intermetallic Ba₄Pd₃ (space group I4̄3d, #220), (100) surface plane
functional: r2SCAN
electron work function: 2.0 eV